Q: What does PET-OMat-S (machine-learned potential) give for cubic HfOS [P213, No. 198] ([001] axis strained uniaxially by +3%)?
A: The elastic strain energy is 5.884 meV per atom and the uniaxial stress (tension positive) is 4.019 GPa.

Task: estimate the LAK result for tetragonal SrCdCr2O8 [I-4m2, No. 119].
Answer: volume per atom 14.6 Å³/atom

Task: estimate the DFT-HSE06 result for rhombohedral RbGdTe2 [R-3m, No. 166] (same cell size and shape as RbCeTe2).
Answer: calculated bandgap energy 1.92 eV

Q: What does DFT-r2SCAN give for trigonal BaPbTeO6 [P312, No. 149]?
A: The m_e* is 0.48 m0.